Calculated properties

DFT (LDA) gives a sheet of SbVS4 (space group P2/m) (1 layer) (remark: doubtful: it includes the strain energy of another functional's geometry) a formation energy per atom of -0.57 eV per atom.
DD-RSH-CAM gives a neutral missing O atom (next to 2 Hf and 1 Ti) in TiHf2GeO8 (space group P2/m) (24-atom supercell) a calculated largest E_g near the Fermi energy of 2.939 eV and a calculated energy gap between occupied and unoccupied states of 1.849 eV.
DFT-r2SCAN gives the (110) surface of CoTe2 (space group C2/m) (10.0 Å film) a γ_surf of 0.77 J/m^2.
r2SCAN+SOC predicts that the (10-10) surface plane of Al3AuSc2 (space group P6_3/mmc) (4.6 Å thick film) has an electronic DOS in a window of about ±0.2 eV centered on the Fermi energy of 0.909 states/eV per atom.
r2SCAN+rVV10 gives a neutral missing W atom (next to 6 Te) in MoW2Se2Te4 (space group P3m1) (36-atom supercell) an average outward displacement of the defect's nearest neighbors of -0.091 angstrom and a displacement d_max of the most displaced host atom of 0.290 angstrom.
DFT-r2SCAN predicts that Ir3Mn (space group Pm-3m) has a V/N of 13.9 Å³/atom.
DFT-r2SCAN predicts that Pt2CoZr (space group P4/mmm) has a unit cell dimension a of 3.921 angstrom and a c of 3.973 angstrom.
DFT (LDA) predicts that Cu4Pt (space group I4/m) (remark: doubtful: it includes the strain energy of another functional's geometry) has a formation energy per atom of -0.07 eV per atom.
DFT-PBEsol gives Sc8P2As2BiSb3 (space group C2/m) a V/N of 21.9 Å³/atom.
DFT-HSE06 gives the (100) surface plane of Hf2B3 (space group Cmcm) (3.4 Å thick film) a calculated bandgap energy of 0.00 eV.
DFT-r2SCAN predicts that the (11-20) surface plane of SrBaSbI (space group R3m) (7.3 Å thick film) has an ionisation energy of 3.34 eV.
DFT-HSE06 predicts that a neutral Y antisite on the Bi site (site 2 of 4) in Bi8Rh3Y4 (space group P-4m2) (vs. pure elements, 30 atoms/cell) (remark: doubtful: it includes the strain energy of another functional's geometry) has a formation energy of -0.36 eV.